Simulation summary

Task: estimate the ωB97M-V//ωB97X-D3(BJ) result for the gas-phase ion-pair formation e⁻ + SiF4(thf) → SiF4⁻ + THF⁺ + e⁻ (thf: tetrahydrofuran) (remark: not checked against measurements).
Answer: thermodynamic energy threshold E_thr at 0 K 9.86 eV